DFT results

Fe3Pd5 [Cmmm, orthorhombic] by DFT (r2SCAN) => energy of formation -0.13 eV per atom